Calculated properties

r²SCAN+U run on Co3Cr3Te2O16 (space group Cm) finished: distance to the convex hull = 113 meV atom⁻¹, formation energy per atom including spin-orbit coupling = -1.439 eV per atom
r2SCAN meta-GGA run on La2IrPd3Ga4 (space group P-4m2), 193Ir Mössbauer effect finished: quadrupole splitting ΔE_Q of Ir = 0.80 mm/s, V_zz(Ir) = 5.17 ×10²¹ V/m², asymmetry parameter η of the Ir EFG tensor = 0.00
r²SCAN with HSE06 band edges run on ABW-type RbAlSiO4, Mn_Al, in the growth that favours it most finished: E_form at the VBM (q = 0) = 0.69 eV
r²SCAN+SOC run on Sc6Fe2Ga (space group Immm) finished: MAE per unit volume = 0.022 MJ/m³, anisotropy energy E_ani = 0.012 meV per magnetic atom
r2SCAN meta-GGA run on YAuIn5 (space group P4/mmm) finished: V_zz(Au) = 2.99 ×10²¹ V/m², asymmetry parameter η of the Au EFG tensor = 0.00, absolute value of the nuclear quadrupole coupling constant of gold = 39.5 MHz, highest nuclear quadrupole resonance frequency of gold = 19.7 MHz
r2SCAN meta-GGA run on Pu2(CN2)N2 (space group P-3m1) finished: opposite-spin valence band edge below the VBM = 0.71 eV, CBM offset between the two spin channels = 1.12 eV
HSE06 hybrid DFT run on Ba2ZnRuO6 (space group Fm-3m) finished: calculated energy band gap = 0.84 eV
HSE06 hybrid DFT run on BaAgP3O9 (space group P212121), C_O, site 4a at 0.08 0.4 0.77 (remark: further charges may be stable) finished: transition level ε(0/−) measured from the VBM = 1.64 eV
r2SCAN meta-GGA run on ScPd4Au4 (space group I4/mmm) finished: V_zz(Au) = -11.1 ×10²¹ V/m², asymmetry parameter η of the Au EFG tensor = 0.12, absolute value of the nuclear quadrupole coupling constant of gold = 146 MHz, highest nuclear quadrupole resonance frequency of gold = 73.4 MHz
r²SCAN+rVV10 run on Ca2AuSb (space group P4/mmm) finished: absolute value of the nuclear quadrupole coupling constant of gold = 164 MHz, highest nuclear quadrupole resonance frequency of gold = 82.1 MHz
r2SCAN meta-GGA run on La2IrSn4 (space group Amm2) finished: V_zz(Ir) = -4.32 ×10²¹ V/m², asymmetry parameter η of the Ir EFG tensor = 0.52, absolute value of the nuclear quadrupole coupling constant of iridium = 85.2 MHz, highest nuclear quadrupole resonance frequency of iridium = 44.5 MHz
r²SCAN+SOC run on Cr2Rh5Ge (space group Pbam) finished: orbital magnetic moment of chromium with spins along the a axis = 0.006 Bohr magnetons, Cr orbital moment for magnetization along the c axis = 0.013 Bohr magnetons
r²SCAN+rVV10 run on C16H16Au2Cl4CuN10 (space group C2/m) finished: absolute value of the nuclear quadrupole coupling constant of gold = 610 MHz, highest nuclear quadrupole resonance frequency of gold = 312 MHz
r²SCAN+SOC run on FeRhPtGa (space group I-4m2) finished: Fe orbital moment for magnetization along the c axis = 0.064 Bohr magnetons, Rh orbital moment for magnetization along the c axis = 0.012 Bohr magnetons, Pt orbital moment for magnetization along the c axis = 0.073 Bohr magnetons, Ga orbital moment for magnetization along the c axis = -0.003 Bohr magnetons, orbital magnetic moment of iron with spins along the a axis = 0.057 Bohr magnetons, orbital magnetic moment of rhodium with spins along the a axis = 0.028 Bohr magnetons
r²SCAN+rVV10 run on sulvanite-type Cu3TaTe4(100) grown on cubic SrS(100) finished: ideal work of separation (W_sep) = 0.55 J m⁻², interface dipole potential step ΔV = 1.02 eV
HSE06+SOC run on alpha-quartz-type BAsO4, electron carriers finished: thermoelectric power (TEP) at 600 K with doping of 1e+21 per cubic centimetre = -32 uV/K